Simulation summary

hydroxylated α-cristobalite SiO2(101) surface with a single-silanol density of 4.9 OH/nm², etch step (*O)2SiF2 + H2O(g) → (*O)SiF2(OH) + *OH (H2O breaking the Si-O back bond; once the site has reacted with 1 HF), 1.63 nm² cell / HSE06-D3(BJ)//r2SCAN+rVV10 (remark: r2SCAN+rVV10 missed its lab check on barriers; a higher saddle may lie on the way) / energy barrier from the adsorbed state: 1.44 eV / ΔE_TS (relative to the separated reactants): 0.74 eV / E_b,rev: 0.86 eV
a-Si3N4 slab terminated by NH2 (4.3 nm⁻²) and NH (4.3 nm⁻²), reaction [C5H9O2]* + MoCl5 → Cl* + [C5H9O2]MoCl4 at a full inhibitor layer of pivalic acid (bound by tBuCOOH + NH2* → C5H9O2* + NH3; 3.4 per nm²), 1.16 nm² cell / HSE06-D3(BJ)//r2SCAN+rVV10 (remark: not checked against measurements; from a constrained structure, not a true saddle; its edge-sharing tetrahedra may be unusually reactive; its electronic state is in doubt; one patch of a glass that a learned potential made; the slab has a lower form) / reaction barrier from the adsorbed state: 5.57 eV
H-covered Si(111), reaction H* + H* → H2(g) (recombinative desorption) at two neighbouring top atoms (Si-H and Ge-H), 1.15 nm² cell / RPBE//r2SCAN+rVV10 (remark: r2SCAN+rVV10 missed its lab check on barriers) / activation energy: 1.95 eV / barrier for the back reaction of the adsorbed products: 0.13 eV / energetic span of the reaction path, desorption included (largest rise from any state to a later one): 1.95 eV
otherwise clean Si(001)-2×1, reaction SiH2CH3* → SiH(CH3)* + H* (decomposition of an adsorbed fragment; the group's H moves to a surface Si atom that is bonded to its site, and its Si atom bonds to a surface Si atom that is bonded to its site) at neighbouring atoms of two dimers in one row (Si-SiH2CH3 and Si-H), 2.36 nm² cell / HSE06-D3(BJ)//r2SCAN+rVV10 (remark: r2SCAN+rVV10 missed its lab check on barriers; a bare dimer is flat rather than buckled in some state) / activation energy: 0.55 eV / energy barrier of the reverse step: 0.74 eV